First-principles data

Ca2MoO6Sc(10-1) slab (space group P2_1/c, monoclinic), O-terminated, with O and O beneath by r2SCAN+U => perpendicular relaxation of the outermost oxygen atoms away from the slab's central plane -0.28 Å
AlGaSb2(11-20) slab (space group R3m, rhombohedral), AlGaSb2-terminated, with AlGaSb2 beneath by r2SCAN+rVV10 => perpendicular relaxation of the outermost gallium atoms away from the slab's central plane -0.52 Å, perpendicular relaxation of the outermost aluminum atoms away from the slab's central plane -0.52 Å, perpendicular relaxation of the outermost antimony atoms away from the slab's central plane 0.27 Å
AgIn4Mg5(001) slab (space group P4/mmm, tetragonal), terminated by half a layer of Mg, with In, Mg, In, Mg and Ag beneath by DFT (r2SCAN) => perpendicular relaxation of the outermost magnesium atoms away from the slab's central plane -0.48 Å
CuF2O3W(001) slab (space group P2_1/m, monoclinic), terminated by half a layer of Cu, with 2 F beneath by DFT (r2SCAN) => perpendicular relaxation of the outermost copper atoms away from the slab's central plane -1.41 Å